Computed values

Compound, Symmetry, Functional, Formation energy per atom [eV atom⁻¹]
Lu₂CdSnO₆, R3, r²SCANh, -2.7